crystal  space group  case  method  result
tetragonal C₂Sr  I4/mmm, no. 139  +1% (100) biaxial strain  PBE0  calculated direct gap Eg,dir 4.512 eV
RuIrNiAl₃ intermetallic  P3m1, no. 156  lattice parameters set to RuCoNiAl₃ values  r2SCAN  avg. NN distance rNN 2.476 Å; mean distance between the iridium site and the 8 closest atoms 2.512 Å
hafnium zinc aluminum nitride (Hf₄ZnAlN₂)  P6̄m2, no. 187  -  LDA (VWN)  electronic DOS in a window of about ±0.2 eV centered on the Fermi energy 0.304 states/eV per atom
HgSeTeZn  P3m1, no. 156  +3% (001) biaxial strain  B1WC  calculated direct gap Eg,dir 0.245 eV